Calculated properties

| compound | space group | case | method | remark | result |
|---|---|---|---|---|---|
| wurtzite AlN | - | complex formed by a titanium-on-aluminum substitution and a germanium-on-aluminum substitution (Ti_Al–Ge_Al), charge -1, spin 1/2, about Cs symmetry, nucleus: Al with 4 N at 1.88 to 1.90 Å, 3.05 Å from the atom with the most spin, mean of 2 alike | PBEsol on HSE06 geometries | the isotropic part lacks core polarization | ²⁷Al isotropic hyperfine coupling constant 13.5 MHz; ²⁷Al dipolar hyperfine coupling b (A_∥ = a_iso + 2b) -0.45 MHz |
| Cu 4-atom cluster on dimerized Si(100)-(2×1) carrying a single Cl on every dimer atom | - | minimum-energy configuration found, non-reacted with the surface | PBEsol | the same calculation in r2SCAN+rVV10 missed its lab check; an atom lies within the surface; includes the cost of raising sunken adatoms to the surface; rests on an intact structure that is metastable against reacting with the surface | binding energy per atom relative to isolated adatoms (positive = bound) 0.35 eV; energy to remove one atom from the cluster as an isolated adatom 0.50 eV |
| reaction 1/3 [CuCl]3(g) + 1/2 H2O(g) → Cu(s) + 1/4 O2(g) + HCl(g) | - | - | r2SCAN+rVV10//rev-vdW-DF2 | this method missed its lab check, putting depositions too far uphill | electronic reaction energy ΔE_r 0.90 eV; Gibbs reaction energy at 200 °C, all gases at 1 bar each 0.62 eV; Gibbs reaction energy at 300 °C, all gases at 1 bar each 0.58 eV; Gibbs reaction energy at 400 °C, all gases at 1 bar each 0.54 eV |
| TiI4 on Al-terminated Al3Ti(110) with a preadsorbed CH3CH(CH2)CH3 density of 3.6 × 10¹⁴ cm⁻² | - | surface cell area 1.4 nm² | r2SCAN+rVV10//rev-vdW-DF2 | a rough estimate, and no saddle; the path's top lies elsewhere | E_barrier for adlayer penetration, from the gas phase 0.95 eV |
| hydrogen at the symmetric [1-10] tilt boundary Σ3 (112) of fcc iridium | - | interstitial, 5.52 solute atoms/nm² | PBEsol+SOC + Landauer transport | the same calculation in r2SCAN missed its lab check on pure metals' clean boundaries; may not be converged | change in specific resistance relative to the clean grain boundary -0.050 fΩ m²; areal resistance 0.552 fΩ m²; mean probability of electron backscattering at the interface 51.2 %; Landauer G/A 0.9284 ×10¹⁵ S/m² |
| slab model of the orthorhombic Pca21 ZrO2 (001) surface (free-standing, 6 cation layers) | - | P along [001], 1×2 supercell, 2 each of OH⁻ on the (+) polar surface and H⁺ on the (−) polar surface, Zr-site doping with 2 Sc plus 1 O vacancy per 53 Å² supercell, Sc in cation layer 1 counted from the (−) surface | LDA on r2SCAN+rVV10 geometries | the same calculation in r2SCAN+rVV10 missed its lab check; the doped film is only metastable with the dopants in the middle; includes a lasting rearrangement of the host with the dopants in the middle; includes a rearrangement of a face with the dopants in the middle | segregation energy relative to the film centre, negative if favourable -0.477 eV per Sc |
| hydroxylated m-ZrO2(-111) slab with 4.5 bridge-bonded OH per nm² of surface | - | surface Zr atom (bonded to 6 O, and to Cl of the adsorbate; 1.6 Å below the adsorbate-free surface's top heavy atom; one of 2 alike) beside the adsorbed product of the step O-H* + BCl3 → O-BCl2* + HCl, coverage 0.75 × 10¹⁴ cm⁻² | r2SCAN ΔSCF on r2SCAN+rVV10 geometries | its lab check passed, but had no case like this; the product may have lower forms; less sure for a transition metal in a compound | binding energy offset of the zirconium 3d5/2 photoemission peak from the substrate's own peak 0.07 eV; Zr 3d5/2 core-level shift excluding final-state screening, relative to the same line of the substrate -0.02 eV; Zr 3d5/2 final-state shift vs. the substrate line 0.09 eV |
| Ru(0001) with 0.25 ML of O in hcp hollows, (2×2) | - | band of the antisymmetric deformation of CH3 bonded to N (mixed with the umbrella of CH3 bonded to N; the higher in wavenumber of 2 such; 15 modes per cell) at the reacting site after the step Ti(NMe2)4 → Ti(NMe2)3* + NMe2*, cell area 1.0 nm² | PBEsol | such values missed their lab check in r2SCAN+rVV10; the product may have lower forms | intensity-weighted band center in the harmonic approximation 1409 cm⁻¹ |
| OH⁻ attack on a SiF3-OSi(OH)3 cluster representing SiO2 with Si–O bond rupture in aqueous medium | - | with 1 more explicit water and 1 M etchant, adduct-forming associative path | r2SCAN-D4/SMD//B3LYP-D4 | this method missed its lab check; with so few waters the separated reactants lie too high, so the etchant seems too reactive | G(product complex) − G(separated reactants) at 25 °C -108.8 kJ/mol |
| rutile SnO2 | P42/mnm | P on O's site, net spin 0 μB at charge +7 and 1 μB at charge +6, in a metastable form at charge +6 | DD-r2SCAN | it has rearranged away from the named sites; one charge is never the lowest (negative U); an unsure charge correction | ΔQ (+7/+6) 3.55 amu^½ Å; maximum atomic displacement between charge states +7 and +6 0.20 Å |
| free-standing (001) slab of monoclinic (P21/c) Hf0.5Zr0.5O2 with 6 cation layers | - | Hf/Zr planar ordering, 2×1 surface supercell, bare, 1 Be_Hf and 1 V_O per 53 Å² cell, dopants in the outermost cation layer at the face that was at the lower vacuum level before doping | r2SCAN+rVV10 | not checked against measurements | avg. effective CN of Be 2.8; mean Be bond distance 1.599 Å; avg. Be partial charge (Bader) 1.74 e; shortest Be–V_O distance 3.03 Å; mean bond-vector change far from the dopant atoms 0.01 Å |
| Cu substituting for Ni at the Σ5 (210)[001] symmetric tilt grain boundary in fluorite NiSi2 | - | one solute per 1.30 nm² of boundary area | RPBE | not checked against measurements | energy change on moving the solute from a substitutional site in bulk NiSi2 to the most stable segregation site -1.03 eV |
| wet-chemical oxidation of the Si-Si bond in the silicon model cluster SiH3-SiH3 by aqueous H2O2 | - | with 4 extra water molecules treated explicitly, 1 mol L⁻¹ etchant, oxidation via a multistep mechanism | DLPNO-CCSD(T)/CBS//B3LYP-D4 plus ωB97M-V/SMD solvation | this method missed its lab check | reactant-complex free energy at 25 °C, referenced to the free reactants 31.1 kJ/mol; G_rel (intermediate, scissile bond intact, 25 °C, zero at separated reactants) 110.3 kJ/mol; ΔG(25 °C) for separated reactants → TS2 (Si–Si and O–O cleavage with Si–O formation and H transfer) 128.4 kJ/mol; G(product complex) − G(separated reactants) at 25 °C -485.1 kJ/mol |
| amorphous In-Ga-Zn oxide (In:Ga:Zn = 1:2:1) | - | O atom (bonded to 2 Ga and 1 Zn; 3.20 Å from the defect) at an O vacancy holding one H (charge +1; as H on metal; the missing O was bonded to 1 In, 1 Ga and 1 Zn; nearest metals Zn at 2.0 Å, Ga at 2.0 Å, In at 2.9 Å, Ga at 3.1 Å and Ga at 3.2 Å) | HSE06 on r2SCAN geometries | such values missed their lab check; a learned potential made the glass | ¹⁷O QCC (C_Q) 5.35 MHz |
| the reaction Ti(NH2)Cp2* → TiCp2* + NH2* on N/Ti-terminated TiN(100) | - | - | optB88-vdW//rev-vdW-DF2 | this method puts whole depositions too far uphill | reaction energy with each species adsorbed separately 1.35 eV |
| amorphous oxide of In and Ga in the atomic ratio 1:2 | - | In atom (bonded to 6 O; to 5 O without the defect; 3.91 Å from the defect) at an O vacancy (charge +2; the missing O was bonded to 2 In and 1 Ga; nearest metals Ga at 2.2 Å, In at 2.5 Å, Ga at 2.5 Å, In at 2.9 Å and In at 3.5 Å) | r2SCAN | such values missed their lab check, which had only other elements; a learned potential made the glass | ¹¹⁵In quadrupole coupling C_Q (eQV_zz/h) -108 MHz; quadrupole asymmetry parameter η 0.81 |
| tetragonal ordered Mg0.5Zn0.5Se | #115 | titanium at an interstitial site (Ti_i), ordered phase of the alloy, optimal growth conditions for incorporation, Ti chemical potential -1.02 eV relative to its elemental reference | r2SCAN+rVV10 with HSE06 band edges | a lower state may be missing; not checked against measurements | defect formation energy ΔH_D,q (q = +2, E_F = E_V) -0.97 eV; defect formation energy ΔH_D,q (q = +1, E_F = E_V) 0.72 eV; formation energy with the Fermi level at midgap 1.97 eV |
| gas-phase electron-impact dissociative ionization SnF4(CO) + e⁻ → CO⁺ + SnF4 + 2e⁻ | - | - | CCSD(T)//ωB97X-D3(BJ) | not checked against measurements | thermodynamic energy threshold E_thr at 0 K 14.22 eV |
| hydroxylated α-Al2O3(0001) surface (15.3 bridging OH/nm²) | - | etch step *Al + *OH + HF(g) + HF(g) → *Al-F + HF(g) + H2O(g) (HF turning OH into H2O, with a second HF as the proton's relay), 1.37 nm² surface cell | r2SCAN+rVV10 | not checked against measurements; a barrierless path may exist; a better way to the gas may need less; a higher saddle may lie on the way; a lower path may exist; a surface atom is also pulled from its site; the saddle covers only a later part of the step | effective activation energy E_a,eff (largest uphill climb from any state to a later one, desorption included) 3.41 eV |
| InGaZnO4 in non-crystalline form | - | reaction Zn-O + CH3OH → Zn-OCH3 + H-O of one molecule with one Zn-O bond, one representative 1.95 Å bond forming angles of 93°, 93° and 127° at O, with 4 O ligands on the attacked Zn and 2 Zn and 2 In on the leaving O | r2SCAN+rVV10 | a learned potential made the glass; the molecule falls apart with no barrier; the attacked bond doesn't fully break | calculated supercell band gap at Γ in the product state 1.38 eV |
| amorphous In-Ga-Zn oxide (In:Ga:Zn = 1:4:1) | - | O atom (bonded to 2 In, 1 Ga and 1 Zn; 3.75 Å from the defect) at interstitial H (charge -1; as H on metal; nearest metals Ga at 1.6 Å, Zn at 1.8 Å, Ga at 2.8 Å, Ga at 2.9 Å and In at 3.1 Å) | HSE06 on r2SCAN geometries | such values missed their lab check; a learned potential made the glass; usually not the lowest form at this charge; includes a lasting rearrangement of the glass | ¹⁷O QCC (C_Q) -2.69 MHz |
| bare Ni(111) substrate | - | ordered monolayer of the phosphonic acid C8H19O3P (R-PO(OH)2 → RPO3* + H2, R = octyl), grafting density 4.81 molecules/nm², 1 per simulation cell | rev-vdW-DF2 | this kind of calculation missed its lab check | SAM thickness (uncoated surface's top atom to molecules' top atom, H atoms excluded) 10.9 Å |
| gas-phase proton-transfer reaction W(CH3)5(NH2) + NH3 → W(CH3)4(NH2)2 + CH4 | - | - | PW6B95-D3(BJ)//ωB97X-D3(BJ) | the same calculation in ωB97M-V missed its lab check on activation energies | enthalpy barrier at 298 K with respect to the free reactants on the singlet potential energy surface 54.6 kJ/mol |
| amorphous In-Ga-Zn oxide (In:Ga:Zn = 4:1:1) | - | In atom (with a share of the trapped electrons; neighbours O at 2.01, 2.16 and 2.19 Å; nearest metal In at 2.74 Å; 4.03 Å from the defect) at interstitial H (charge -1; as a hydroxyl; nearest metals In at 2.6 Å, In at 2.7 Å, In at 2.7 Å, In at 3.0 Å and In at 3.1 Å) | LAK ΔSCF on r2SCAN geometries | not checked against measurements; a learned potential made the glass; it may ionize in a larger cell; metals trap two of the electrons, and in HSE06 such forms are almost never as stable as charge +1; without the cell's charged background, about 0.2 eV higher per unit of positive charge | In 3d core-level shift (CLS) from the mean In binding energy in the pristine film -0.73 eV |
| thermal atomic layer deposition of RuAl from Ru3(CO)12 followed by Al(C2H5)3 on the mixed Al/Ru-terminated RuAl(110) surface | - | doses: 10 Pa for 2 s then 100 Pa for 10 s, with 5 s purges | a mean-field microkinetic model on optB88-vdW//rev-vdW-DF2 (worse than guessing on published processes) | this model missed its lab check; growth from the precursor alone may be false; the model has no sink for the precursor's carbon, so any that stays limits growth; unlimited, CVD-like growth from an endless supply of gas, off the film's composition, with solid C favoured | net Al growth per cycle at 200 °C 140 atoms/nm²; net Ru growth per cycle at 200 °C 83 atoms/nm²; net Al growth per cycle at 400 °C 220000 atoms/nm²; net Ru growth per cycle at 400 °C 140000 atoms/nm² |
| cubic Sc2O3 | #206 | fluorine at an interstitial site (F_i) | HSE06 | the guest may have taken a host atom's site; this charge state isn't settled | minimum F–Sc interatomic distance in charge state +3 2.12 Å |
| rock salt-type AlN:Zn,Sn (12.5% Zn, 12.5% Sn, relative to all cations) | - | fully relaxed Al36Zn6Sn6N48 supercell, one special quasi-random structure | PBEsol | the same calculation in r2SCAN+rVV10 missed its lab check | total energy relative to the wurtzite structure 328.1 meV per formula unit |
| c-BAs | - | iron-on-boron substitution (Fe_B), total magnetization (μB): 5 for q = 0, 4 for q = -1 | r2SCAN | the spin is unsure; this method missed its lab check | acceptor ionization energy (1−/0) 0.46 eV; (1−/0) thermodynamic transition level below the conduction band edge 0.92 eV |
| gas-phase reaction CH3CH2NH2 → C2H5 + NH2 | - | - | a collision-limit estimate on PBE0-D3(BJ) with Lindemann falloff | not checked against measurements | log10(k_max / s⁻¹) at 300 °C in 100 Pa N2, with k_max an upper bound on the rate constant -12.6 |
| the aqueous cleavage of the Si-Ge bond of Si(OH)3-Ge(SiH3)3 (a cluster model of SiGe) by OH⁻ | - | 3 further explicit waters, etchant at 1 mol/L, associative path | ωB97M-V/C-PCM//B3LYP-D4 | this method missed its lab check | reactant-complex free energy at 25 °C, referenced to the free reactants -20.7 kJ/mol; Gibbs free energy of the first transition state (Si-O bond formation and H transfer) relative to the separated reactants at 25 °C 32.4 kJ/mol; relative Gibbs energy of intermediate 1 (adduct, 25 °C, separated reactants = 0) -9.1 kJ/mol; Gibbs free energy change at 25 °C from the separated reactants to the second intermediate, with the bond broken and a new group bonded to the central atom -79.1 kJ/mol; ΔG(TS3, H transfer) vs. separated reactants at 25 °C -45.5 kJ/mol; G(product complex) − G(separated reactants) at 25 °C -81.7 kJ/mol |
| amorphous oxide of In and Ga in the atomic ratio 2:1 | - | O atom (bonded to 2 In and 1 Ga; 3.17 Å from the defect) at an O vacancy holding one H (charge -1; as H on metal; the missing O was bonded to 1 In and 2 Ga; nearest metals Ga at 1.7 Å, Ga at 1.9 Å, In at 1.9 Å, In at 3.2 Å and In at 3.3 Å) | LAK on r2SCAN geometries | such values missed their lab check; a learned potential made the glass; it may ionize in a larger cell; metals trap two of the electrons, and in HSE06 such forms are almost never as stable as charge +1; the sign means little, as η is near 1 | ¹⁷O QCC (C_Q) -4.24 MHz |
| polar orthorhombic Pca21 phase of HfO2 with selenium on 1.56% of the anion sites | - | unstrained Hf32O63Se supercell | LDA | not checked against measurements | B_H 231 GPa; G_VRH 114 GPa |